| compound | symmetry | functional | mass per unit volume [g/cm^3] | average nearest-neighbor distance ⟨dNN⟩ [Å] | a-axis length [Å] | length of lattice vector c [Å] | mean P-site bond distance (CN = 4) [Å] |
|---|---|---|---|---|---|---|---|
| In3AlP4 | I-42m | PBEsol | 4.282 | 2.438 | 5.773 | 11.53 | 2.500 |